Task: estimate the DFT-r2SCAN result for MgZnPbSnS4 (P2/m).
Answer: crystal density 5.331 g/cm3, mean nearest-neighbor separation 2.688 Å, lattice parameter a 6.724 Å, b 3.870 Å, unit-cell parameter c 6.888 Å and conventional-cell β 109.1 deg

Task: estimate the r²SCAN+D3(BJ) result for Pt3TeSe5 (R3).
Answer: crystal density 9.482 g/cm3, mean nearest-neighbor separation 2.533 Å, lattice parameter a 6.556 Å, unit-cell parameter c 15.63 Å, average nearest-neighbor distance around Se (CN = 3) 2.528 Å and average nearest-neighbor distance around Te (CN = 3) 2.638 Å

Task: estimate the DFT-HSE06 result for SrLaNaSSe2 (Cmcm).
Answer: crystal density 4.414 g/cm3, mean nearest-neighbor separation 2.785 Å, lattice parameter a 4.394 Å, b 13.84 Å, unit-cell parameter c 10.88 Å and average distance from the Na site to its 4 nearest neighbors 2.667 Å

Q: What does DFT-HSE06 give for CuScW2O8 (C2/c, monoclinic)?
A: The crystal density is 7.188 g/cm3, the mean nearest-neighbor separation is 1.870 Å, the lattice parameter a is 9.626 Å, the b is 11.73 Å, the unit-cell parameter c is 4.945 Å and the conventional-cell β is 90.73 deg.

Q: What does DFT-r2SCAN give for AuSi (Pnma)?
A: The crystal density is 9.922 g/cm3, the mean nearest-neighbor separation is 2.450 Å, the lattice parameter a is 7.318 Å, the b is 3.910 Å, the unit-cell parameter c is 5.265 Å and the average distance from the Si site to its 8 nearest neighbors is 2.844 Å.

Q: What does DFT-r2SCAN give for Hf2Zr3In (P4/mmm)?
A: The crystal density is 9.058 g/cm3, the mean nearest-neighbor separation is 3.163 Å, the lattice parameter a is 3.166 Å, the unit-cell parameter c is 13.64 Å and the average distance from the In site to its 12 nearest neighbors is 3.194 Å.

Q: What does DFT-r2SCAN give for TaGaAl2 (I4/mmm, tetragonal)?
A: The crystal density is 8.094 g/cm3, the mean nearest-neighbor separation is 2.698 Å, the lattice parameter a is 3.815 Å, the unit-cell parameter c is 8.589 Å and the average distance from the Ta site to its 12 nearest neighbors is 2.814 Å.

Task: estimate the DFT-r2SCAN result for YLuCo2C2 (Fmmm, orthorhombic).
Answer: crystal density 7.650 g/cm3, mean nearest-neighbor separation 2.023 Å, lattice parameter a 7.224 Å, b 7.224 Å, unit-cell parameter c 13.50 Å and average nearest-neighbor distance around Y (CN = 4) 2.489 Å

Q: What does DFT-r2SCAN give for MgGeS2 (R-3m, rhombohedral)?
A: The crystal density is 3.529 g/cm3, the mean nearest-neighbor separation is 2.644 Å, the lattice parameter a is 3.770 Å, the unit-cell parameter c is 18.48 Å and the average distance from the S site to its 6 nearest neighbors is 2.667 Å.

Task: estimate the DFT-PBEsol result for Cs3GaF6 (P-1, triclinic).
Answer: crystal density 4.746 g/cm3, mean nearest-neighbor separation 2.221 Å, lattice parameter a 6.491 Å, b 6.495 Å, unit-cell parameter c 6.673 Å and average nearest-neighbor distance around Cs (CN = 6) 2.994 Å

Q: What does DFT-r2SCAN give for Au2HfCl2Br4 (C2/m, monoclinic)?
A: The crystal density is 5.221 g/cm3, the b is 8.268 Å, the conventional-cell β is 111.8 deg and the average distance from the Au site to its 11 nearest neighbors is 3.735 Å.

Q: What does DFT-r2SCAN give for Ag3Cl2At (Imm2, orthorhombic)?
A: The crystal density is 5.605 g/cm3, the mean nearest-neighbor separation is 2.650 Å, the lattice parameter a is 4.607 Å, the b is 13.68 Å, the unit-cell parameter c is 5.685 Å and the average Ag-site bond length (first coordination sphere) is 2.609 Å.

Task: estimate the DFT-PBEsol result for RbNa2Ce3S6 (C2/m, monoclinic).
Answer: crystal density 4.011 g/cm3, mean nearest-neighbor separation 2.851 Å, lattice parameter a 7.142 Å, b 12.36 Å, unit-cell parameter c 7.378 Å and conventional-cell β 108.9 deg

Q: What does DFT-r2SCAN give for IrCuZn4 (P4/mmm, tetragonal)?
A: The crystal density is 8.876 g/cm3, the mean nearest-neighbor separation is 2.500 Å, the lattice parameter a is 4.073 Å, the unit-cell parameter c is 5.835 Å and the average distance from the Zn site to its 4 nearest neighbors is 2.505 Å.

Task: estimate the DFT-r2SCAN result for Zr6Si2P (P-62m, hexagonal).
Answer: crystal density 6.039 g/cm3, mean nearest-neighbor separation 2.764 Å, lattice parameter a 7.311 Å, unit-cell parameter c 3.769 Å and average distance from the Si site to its 9 nearest neighbors 2.868 Å

Q: What does DFT-r2SCAN give for La2ScSi2 (Immm)?
A: The crystal density is 4.883 g/cm3, the mean nearest-neighbor separation is 2.838 Å, the lattice parameter a is 4.329 Å, the b is 6.062 Å, the unit-cell parameter c is 9.819 Å and the average distance from the Si site to its 3 nearest neighbors is 2.701 Å.